compound & space group & system & theory & remark & result \\
\hline
NaYS2 & R-3m & - & mBEEF & - & calculated smallest direct gap 3.835 eV \\
Al$_{2}$GaInN$_{4}$ & No. 121 & ε$_{biax}$ = -1.2% in the (001) plane & r2SCAN & - & calculated smallest direct gap 2.419 eV \\
Fr$_2$BaSrF$_6$ & Fm$\bar{3}$m & biaxially strained by -2% in the (111) plane & PBEsol & doubtful: the cell may not be fully relaxed & calculated smallest direct gap 5.452 eV \\
CsRbBi2S4 & C2 & - & RS-DDH & - & calculated smallest direct gap 3.314 eV \\
arsenic pentaselenide & Fdd2 & - & MS0 & - & calculated smallest direct gap 2.326 eV \\
Au$_2$ZnSiSe$_2$S$_2$ & C2 & - & r2SCAN & doubtful: this method may have relaxed the cell to another structure than the given one & calculated smallest direct gap 2.304 eV \\
Rb2GeSeTe & P21/m & - & HSE06 & - & calculated smallest direct gap 1.623 eV \\
SiGe & Pmma & 2 GPa & TASK & - & calculated smallest direct gap 1.046 eV \\
P2OSeS & P1 & on the lattice of As2OSeS & HSE06 & doubtful: the cells may differ in a second way, such as a distortion that only some of them made, so their differences needn't come from the stated change & calculated smallest direct gap 2.497 eV \\
LaBiCu2O2Te2 & P4mm & on the lattice of LaYCu2O2Te2 & HSE06 & - & calculated smallest direct gap 0.872 eV \\
Sr$_2$MgSe$_3$ & Immm & - & HSE06 & - & calculated smallest direct gap 3.019 eV; median energy of the optical transitions 6.784 eV \\
scheelite-type zirconium germanate & - & biaxially strained by +1.5% in the (001) plane & PBEsol & - & calculated smallest direct gap 3.760 eV \\
CF$_5$NS$_2$ & P$\bar{1}$ & 1 GPa & PBE0 & - & calculated smallest direct gap 5.276 eV \\
ZrAuGa & F$\bar{4}$3m & -0.75% uniaxial strain parallel to [001] & DD-PBE0 & - & calculated smallest direct gap 0.756 eV \\
HfZrSi$_2$O$_8$ & I$\bar{4}$ & biaxially strained by +2.4% in the (001) plane & HSE06 & - & calculated smallest direct gap 6.033 eV \\
GaAlB$_2$N$_4$ & Amm2 & - & DD-PBE0 & - & calculated smallest direct gap 4.771 eV \\